Simulation summary

Task: estimate the r²SCAN+rVV10 result for the reaction Si-CH3 + NH3 → Si-NH2 + CH4 of one molecule with one Si-CH3 bond in amorphous SiCN:H with a hydrogen content of 39 at.% (simulation cell Si36N22C28H54) (for one 1.86 Å Si–C bond selected for low transition-state energy, attacked Si coordinated by 2 N and 2 C, leaving C by 3 H and 1 Si, at 110°, 111° and 112° to the breaking bond) (remark: this method missed its lab check on reaction energies; the glass is a bond-switching model).
Answer: reaction energy (from the free gas and the empty glass, with the by-product removed to the gas, negative if favourable) -0.70 eV

Task: estimate the rev-vdW-DF2 result for CCCHO* dissociation to CCCO* + H* at the (10-15) surface of ruthenium (remark: not checked against measurements).
Answer: reaction energy (each species adsorbed separately) -0.12 eV

Task: estimate the ωB97M-V//r²SCAN+rVV10 result for the etch step (*Si)2Si(OH)2 + H2O2(g) → (*Si)Si(OH)3 + *Si(OH) (H2O2 breaking the Si-Si back bond; once the site has reacted with 1 H2O) on Si(100)-(2×1) slab fully H-capped at the dimers, one H per dimer atom (in-plane supercell area: 1.18 nm2) (remark: not checked against measurements).
Answer: reaction energy (from the separated reactants to the product) -5.13 eV

Task: estimate the optB88-vdW//rev-vdW-DF2 result for the dissociation step *CF3C(O)2CC(CF3)O → *CC(CF3)O + *CF3C(O)O on the (211) facet of Rh (remark: not checked against measurements).
Answer: reaction energy (each species adsorbed separately) -1.73 eV